Computed values

When Ag3Pd3InSb (space group Imm2) is calculated with LDA, the average DOS within approximately ±0.2 eV of the Fermi level is 0.388 states/eV per atom.
We ran LDA on C2H7ClN4O5 (space group P21/c) and found that its volume per atom is 8.6 Å³/atom.
We ran GGA-PBEsol on Ag3Fe (space group Pm-3m) (remark: not the ground state) and found that its compression modulus is 122 GPa.
We ran r2SCAN-L on ordered Cd0.5Zn0.5O (space group I-42d) (remark: doubtful: it includes the strain energy of another functional's geometry) and found that its formation enthalpy is -1.36 eV per atom.